Simulation summary

- La3B2C2O2 (C2/m): AM05 DOS near E_F (about ±0.2 eV) 0.286 states/eV per atom